Crystal	Space group	System	Theory	Remark	Theoretical band gap [eV]	measured
CrMnSb2O8	Cmmm	(010)-oriented surface, 9.9 Å film	DFT-HSE06	not the ground state	2.2	-
V5Mn6Ge	Cmmm	(010)-oriented surface, 18.1 Å film	DFT-PBEsol	doubtful	0.0	-
ordered Rh3Mg2In0.5Ga0.5	I4/mmm	-	HSEsol	-	0.0	-
Ba3Be3AsP2H3	R3	-	DD-RSH-CAM	-	2.1	-
CuZn8	I4/mmm	-	HSE12s	-	0.0	-
CoAgCu4	P4mm	-	HISS	-	0.0	-
alpha-Rb2Te	-	(010)-oriented surface, 11.0 Å film	DFT-HSE06	-	2.2	bulk Rb2Te (phase not stated): band gap 3.3 eV
InI2	-	(001)-oriented film, about 11 Å thick, with Br for the outermost I	DFT-HSE06	-	2.7	-
Cs2SnPbBr6	P4/m	-	DD-r2SCANH	-	2.3	-
Sr2ZnNBi	P21/m	(010) surface, 4.2 Å film	DFT-PBEsol	-	0.3	-
InB2NSb2	Cm	-	DFT-HSE06	-	0.0	-
Th2Pd2In	P4/mbm	(100)-oriented surface, 3.9 Å film	DFT-HSE06	-	0.0	-
KTlSe2	I4/mcm	-	TASK	-	1.8	-
BaCdBiF	P4/nmm	(100)-oriented surface, 9.3 Å film	rev-vdW-DF2	-	0.2	-
Sc6Ir5Pt	Cmmm	(010)-oriented surface, 19.9 Å film	DFT-HSE06	-	0.0	-
BaCrO4	Pnma	(100) surface, 4.5 Å film	HSEsol	-	4.5	bulk BaCrO4 (Pnma): band gap 2.6 eV